According to DFT-PBEsol, a (11-20)-oriented surface of Br₆MgRbSb (P312) (film 14.1 angstroms in thickness) has an ionization potential of 6.7 eV.

According to r2SCAN+D3(BJ), a two-dimensional (2D) nanosheet of PdSe₄Sn (C2/m) (1 monolayer) has an ionization potential of 5.9 eV.

According to BEEF-vdW, a (100)-oriented film of BeSiTe₄Tl₂ (~8 Å thick, indexed on the ordered crystal's axes, outermost Te replaced by S) has an ionization potential of 6.0 eV.

At the DFT (LDA) level, a (100)-oriented surface of ordered Ga₀.₆Al₀.₄As (I-4m2) (film 8.0 angstroms in thickness) shows an ionization potential of 5.2 eV.

At the DFT-PBEsol level, a (010)-oriented surface of HfO₆PbSr₂ (P2₁/c) (film 11.8 angstroms in thickness) shows an ionization potential of 6.1 eV.

According to HSE12s, a (001)-oriented surface of silver orthosilicate (P4₂/n) (film 7.0 angstroms in thickness) has an ionization potential of 7.1 eV.

At the DFT-PBEsol level, a (001)-oriented surface of CdGe₂O₆Zn (C2/c) (film 10.6 angstroms in thickness) shows an ionization potential of 6.9 eV.

According to r2SCAN+rVV10, a (001)-oriented surface of zirconium pyrophosphate (Pnnm) (film 5.4 angstroms in thickness) has an ionization potential of 8.9 eV.

According to DFT-r2SCAN, a two-dimensional (2D) nanosheet of I₆Pb₅S₂ (C2/m) (3-layer-thick film) has an ionization potential of 6.0 eV.

At the DFT-r2SCAN level, the (11-20) surface of KIrS2 (R-3m) (9.3 Å film) shows an ionization potential of 3.6 eV.

According to mBEEF, the (10-10) surface of Sc6WSb2 (P-62m) (13.1 Å film) has an ionization potential of 3.1 eV.

At the DFT-PBEsol level, a (010)-oriented surface of AlN₆Sc₅ (Cmmm) (film 6.6 angstroms in thickness) shows an ionization potential of 3.3 eV.